rock-salt uranium antimonide, neutral Sbᵢ, supercell of 32 atoms, under antimony-rich conditions
functional: optPBE-vdW
remark: doubtful: it includes the strain energy of another functional's geometry
defect formation energy: 2.45 eV

Ba₂AgB₂O₆ [C2/m], neutral v_O (site 1 of 2), vs. pure elements, 66 atoms/cell
functional: MACE-MPA-0 (machine-learned potential)
defect formation energy: 2.52 eV

Zr₅S₈ [R3̄m], neutral v_S (3-fold site), supercell of 26 atoms, under zirconium-rich conditions
functional: GGA-PBEsol
defect formation energy: 1.01 eV

HfVCo₄ [F4̄3m], neutral Va_Hf, vs. pure elements, 24 atoms/cell
functional: r2SCAN meta-GGA
remark: doubtful
defect formation energy: 3.63 eV

CaMg₂Cu₂ [I4/mmm], neutral Cuᵢ, vs. pure elements, 25 atoms/cell
functional: optB86b-vdW
remark: doubtful: it includes the strain energy of another functional's geometry
defect formation energy: 1.04 eV

VMo₃Ga₂C₂ [P3m1], neutral C_Ga (next to 6 Ga and 6 Mo), vs. pure elements, 32 atoms/cell
functional: OFR2
remark: doubtful: it includes the strain energy of another functional's geometry
defect formation energy: 3.13 eV

ScIrCoB₂ [I4̄m2], neutral v_Ir, vs. pure elements, 25 atoms/cell
functional: DFT-LDA
remark: doubtful: it includes the strain energy of another functional's geometry
defect formation energy: 3.83 eV

Sr₂Cu₄GeAs₃ [P4̄m2], neutral v_Cu (site 3 of 3), vs. pure elements, 30 atoms/cell
functional: r2SCAN meta-GGA
defect formation energy: 0.53 eV

Ca2CoCuN2 [Pmmm], neutral N vacancy (next to 2 Co), 24-atom cell, from the pure elements
functional: MACE-MPA-0 (machine-learned potential)
defect formation energy: 3.47 eV

Ti5CN4 [I4/mmm], neutral N vacancy (site 2 of 2), 50-atom cell, from the pure elements
functional: SevenNet-0 (machine-learned potential)
defect formation energy: 2.75 eV

Ta₂Nb₆AsP₇ [Amm2], neutral v_Nb (site 4 of 4), vs. pure elements, 32 atoms/cell
functional: optB88-vdW
remark: doubtful: it includes the strain energy of another functional's geometry
defect formation energy: 3.69 eV

Ta4Cr2C3 [P3m1], neutral Cr interstitial, 36-atom cell, from the pure elements
functional: GAM
remark: doubtful: it includes the strain energy of another functional's geometry
defect formation energy: 4.73 eV

pyrite-type SnN₂, neutral Hᵢ, supercell of 24 atoms, under tin-rich conditions
functional: GGA-PBEsol
defect formation energy: 2.34 eV

SRO [R3̄c], neutral v_Ru, vs. pure elements, 30 atoms/cell
functional: HSE06 hybrid DFT
remark: doubtful: it includes the strain energy of another functional's geometry
defect formation energy: 1.86 eV

CsYCdBr6 [P312], neutral Cs interstitial, 27-atom cell, from the pure elements
functional: HSE06 hybrid DFT
remark: doubtful: it includes the strain energy of another functional's geometry
defect formation energy: -0.76 eV

Pb₄S₃Se [P2/m], neutral v_S (site 2 of 3), vs. pure elements, 32 atoms/cell
functional: r2SCAN+SOC
remark: doubtful: it includes the strain energy of another functional's geometry
defect formation energy: 2.17 eV

Rb₄CuSi₂O₇ [P1̄], neutral v_Rb (11-fold site), vs. pure elements, 28 atoms/cell
functional: GGA-PBEsol
remark: doubtful
defect formation energy: 2.88 eV

PdNi₇GeSi₇ [Pm], neutral v_Si (site 4 of 7), vs. pure elements, 32 atoms/cell
functional: HSE06 hybrid DFT
remark: doubtful: it includes the strain energy of another functional's geometry
defect formation energy: 1.70 eV

hexagonal Laves phase MgIr₂, neutral Mg_Ir (6-fold site), supercell of 36 atoms, under iridium-rich conditions
functional: r2SCAN+D3(BJ)-ATM
defect formation energy: 1.11 eV

WTi₂SnS₈ [C2/m], neutral v_Ti, vs. pure elements, 36 atoms/cell
functional: MS0
remark: doubtful: it includes the strain energy of another functional's geometry
defect formation energy: 5.96 eV

In₂Al₅As₆Sb [Cm], neutral v_Al (site 2 of 5), vs. pure elements, 42 atoms/cell
functional: HSE06 hybrid DFT
remark: doubtful: it includes the strain energy of another functional's geometry
defect formation energy: 4.89 eV

Ga₃NP₂ [Imm2], neutral v_Ga (next to 2 N and 2 P), vs. pure elements, 30 atoms/cell
functional: DFT-LDA
remark: doubtful: it includes the strain energy of another functional's geometry
defect formation energy: 3.88 eV

CrIr2 [P-62m], neutral Ir-on-Cr antisite (site 2 of 2), 27-atom cell, Cr-rich
functional: MACE-MPA-0 (machine-learned potential)
defect formation energy: 0.74 eV

Ti3VWC5 [R3m], neutral Ti vacancy (site 3 of 3), 40-atom cell, from the pure elements
functional: GGA-PBEsol
defect formation energy: 7.98 eV

WSTe [P6̄m2], neutral S_W (next to 6 S), vs. pure elements, 24 atoms/cell
functional: r2SCAN meta-GGA
remark: doubtful: it includes the strain energy of another functional's geometry
defect formation energy: 4.97 eV

MgCd₃SeTe₃ [P3m1], neutral Te_Cd (next to 1 Se and 3 Te), vs. pure elements, 32 atoms/cell
functional: HSE06 hybrid DFT
remark: doubtful: it includes the strain energy of another functional's geometry
defect formation energy: 2.74 eV

HfAuAl [P6̄m2], neutral v_Au, vs. pure elements, 36 atoms/cell
functional: SCAN+rVV10
remark: doubtful: it includes the strain energy of another functional's geometry
defect formation energy: 3.40 eV

Ga6Al2Se5S3 [P3m1], neutral Se vacancy (site 4 of 5), 48-atom cell, from the pure elements
functional: PBEsol+D3
remark: doubtful: it includes the strain energy of another functional's geometry
defect formation energy: 2.66 eV

Sc₃CuO [Cmcm], neutral v_O, vs. pure elements, 30 atoms/cell
functional: MACE-MPA-0 (machine-learned potential)
defect formation energy: 6.66 eV

Ti₃Mo₄RuN₈ [Cm], neutral Oᵢ, vs. pure elements, 32 atoms/cell
functional: HSE06 hybrid DFT
remark: doubtful: it includes the strain energy of another functional's geometry
defect formation energy: 1.83 eV

TiNbSi₄ [C2/m], neutral v_Nb, vs. pure elements, 36 atoms/cell
functional: HSE06 hybrid DFT
remark: doubtful: it includes the strain energy of another functional's geometry
defect formation energy: 1.98 eV

Zr₄InSiC₂ [P6̄m2], neutral v_Zr (site 2 of 2), vs. pure elements, 32 atoms/cell
functional: GGA-PBEsol
defect formation energy: 5.30 eV